First-principles data

Task: estimate the HSE with spin-orbit coupling, exact exchange interpolated by composition result for GaIn3Sb4 under −1.4% strain.
Answer: height of the lowest X or L valley 0.206 eV